First-principles data

r²SCAN run on TmPtCuSi₂ (P4/nmm) (remark: 4f moments left out) finished: net magnetic moment = 0.0 μB/atom
r²SCAN run on TaNbO2N2 (P21) finished: net magnetic moment = 0.0 μB/atom
r²SCAN+rVV10 run on Hg₂₄Zn₇RhSe₃₂ (I4̄2m) finished: net magnetic moment = 0.0 μB/atom
r²SCAN run on Hf₃ZrN₃ (I4̄3m) (remark: the magnetic order is undecided) finished: net magnetic moment = 0.1 μB/atom
r²SCAN+rVV10 run on Zr₃Pt₃Sb₄ (I4̄3d) finished: net magnetic moment = 0.0 μB/atom
r²SCAN run on NiSi₃₅C₃₆ (P3m1) (remark: the magnetic order is undecided) finished: net magnetic moment = 0.0 μB/atom
GGA-PBEsol run on NdAuIn (P6̄2m) (remark: 4f moments left out) finished: net magnetic moment = 0.0 μB/atom
B3LYP run on LuBiO₄ (P42₁2) finished: net magnetic moment = 0.0 μB/atom